Calculated properties

1. CdCu2GeTe2S2 [C2]: r²SCAN mean onsite force constant of the copper atoms 59 N/m, mean onsite force constant of the cadmium atoms 79 N/m, mean onsite force constant of the germanium atoms 179 N/m, mean onsite force constant of the tellurium atoms 122 N/m, mean onsite force constant of the sulfur atoms 134 N/m